First-principles data

crystal	theory	calculated bandgap of the bottom layer [eV]	calculated bandgap of the top layer [eV]
bilayer with YOI on top of InSe	HSE06 with r²SCAN's spin-orbit shift	2.39	4.44
bilayer with ZrS3 on top of ZrNCl	HSE06 with r²SCAN's spin-orbit shift	2.88	2.01
bilayer with Mg(OH)2 on top of MoSi2N4	HSE06 with r²SCAN's spin-orbit shift	2.40	4.69
bilayer with GaSe on top of WS2	HSE06 with r²SCAN's spin-orbit shift	2.04	2.98